[r²SCAN] tetragonal CoSn4 (space group P4/mmm, no. 123): logarithmic derivative of the magnetic moment with respect to volume = 5.17, modulus of hydrostatic compression = 66.0 GPa
[r²SCAN] orthorhombic VWAsP (space group Pmn21, no. 31): logarithmic derivative of the magnetic moment with respect to volume = 7.52, modulus of hydrostatic compression = 154 GPa
[r²SCAN] Ti3Nb2Zn3 (space group Immm): logarithmic derivative of the magnetic moment with respect to volume = 1.57, modulus of hydrostatic compression = 126 GPa
[r²SCAN] BaSr3Ca12 (space group P4/mmm): logarithmic derivative of the magnetic moment with respect to volume = 1.43, modulus of hydrostatic compression = 15.4 GPa
[r²SCAN] orthorhombic TaVRhPt (space group Pmmm, no. 47): logarithmic derivative of the magnetic moment with respect to volume = 3.77, modulus of hydrostatic compression = 235 GPa
[r²SCAN] hexagonal Sc5ZrAl3 (space group P63/mcm, no. 193): logarithmic derivative of the magnetic moment with respect to volume = 1.97, modulus of hydrostatic compression = 77.4 GPa
[r²SCAN] tetragonal La2CrIr3P4 (space group P-4m2, no. 115): logarithmic derivative of the magnetic moment with respect to volume = 1.20, modulus of hydrostatic compression = 156 GPa
[r2SCAN+U] triclinic MgMnSiO5 (space group P-1, no. 2): logarithmic derivative of the magnetic moment with respect to volume = 0.27, modulus of hydrostatic compression = 109 GPa
[r²SCAN] hexagonal Ti3RhPtIn3 (space group P-6, no. 174): logarithmic derivative of the magnetic moment with respect to volume = 2.37, modulus of hydrostatic compression = 133 GPa
[r²SCAN] rhombohedral CaSc2Ni9 (space group R-3m, no. 166): logarithmic derivative of the magnetic moment with respect to volume = 1.82, modulus of hydrostatic compression = 151 GPa
[r2SCAN+U] Ca3YMn4O12 (space group Pm): logarithmic derivative of the magnetic moment with respect to volume = 0.55, modulus of hydrostatic compression = 186 GPa
[r²SCAN] cubic Mn5GaS8 (space group F-43m, no. 216): logarithmic derivative of the magnetic moment with respect to volume = 0.47, modulus of hydrostatic compression = 75.6 GPa
[r²SCAN] orthorhombic FeCo3 (space group Immm, no. 71): logarithmic derivative of the magnetic moment with respect to volume = 0.39, modulus of hydrostatic compression = 204 GPa
[r²SCAN] hexagonal Zr3V2Ga3 (space group P63/mcm, no. 193): logarithmic derivative of the magnetic moment with respect to volume = 2.38, modulus of hydrostatic compression = 113 GPa
[r2SCAN+rVV10] TaV3Se8 (space group R-3m): logarithmic derivative of the magnetic moment with respect to volume = 0.49, modulus of hydrostatic compression = 31.2 GPa
[r²SCAN] G-phase Hf6Co16Ge7: logarithmic derivative of the magnetic moment with respect to volume = 2.30, modulus of hydrostatic compression = 186 GPa
[r²SCAN] tetragonal Ba8Sb (space group I4/mmm, no. 139): logarithmic derivative of the magnetic moment with respect to volume = 0.32, modulus of hydrostatic compression = 9.0 GPa
[r²SCAN] CoPdZn6 (space group P4/mmm): logarithmic derivative of the magnetic moment with respect to volume = 1.30, modulus of hydrostatic compression = 123 GPa
[r²SCAN] orthorhombic Co5RuAl6 (space group Cmmm, no. 65): logarithmic derivative of the magnetic moment with respect to volume = 12.8, modulus of hydrostatic compression = 179 GPa
[r2SCAN+U] monoclinic La2MnRhO6 (space group C2/m, no. 12): logarithmic derivative of the magnetic moment with respect to volume = 0.49, modulus of hydrostatic compression = 168 GPa
[r²SCAN] monoclinic Co5Ni (space group C2/m, no. 12): logarithmic derivative of the magnetic moment with respect to volume = 0.52, modulus of hydrostatic compression = 205 GPa
[r²SCAN] tetragonal Hf3Mn2Ir (space group P4/mmm, no. 123): logarithmic derivative of the magnetic moment with respect to volume = 7.08, modulus of hydrostatic compression = 181 GPa
[r²SCAN] Ba2Mg5Ag5 (space group Pmmm): logarithmic derivative of the magnetic moment with respect to volume = -2.20, modulus of hydrostatic compression = 42.0 GPa
[r²SCAN] cubic TiCoIrZn (space group F-43m, no. 216): logarithmic derivative of the magnetic moment with respect to volume = 3.93, modulus of hydrostatic compression = 191 GPa
[r²SCAN] rhombohedral Fe3Te4 (space group R-3, no. 148): logarithmic derivative of the magnetic moment with respect to volume = 0.38, modulus of hydrostatic compression = 34.5 GPa
[r²SCAN] trigonal CuCrIrO6 (space group P-31c, no. 163): logarithmic derivative of the magnetic moment with respect to volume = 0.74, modulus of hydrostatic compression = 122 GPa
[r²SCAN] triclinic Gd2Ge2O7 (space group P1, no. 1): logarithmic derivative of the magnetic moment with respect to volume = 0.01, modulus of hydrostatic compression = 119 GPa
[r²SCAN] monoclinic Eu3Al2P4 (space group C2/c, no. 15): logarithmic derivative of the magnetic moment with respect to volume = 0.00, modulus of hydrostatic compression = 56.8 GPa
[r²SCAN] orthorhombic CeRhSb (space group Pnma, no. 62): logarithmic derivative of the magnetic moment with respect to volume = 1.38, modulus of hydrostatic compression = 96.9 GPa
[r²SCAN] monoclinic FeIr5 (space group Cm, no. 8): logarithmic derivative of the magnetic moment with respect to volume = 0.79, modulus of hydrostatic compression = 328 GPa
[r²SCAN] Sr2PtAlO6 (space group R-3m): logarithmic derivative of the magnetic moment with respect to volume = 0.25, modulus of hydrostatic compression = 135 GPa
[r²SCAN] monoclinic SrFeAl11 (space group C2/m, no. 12): logarithmic derivative of the magnetic moment with respect to volume = 2.09, modulus of hydrostatic compression = 74.9 GPa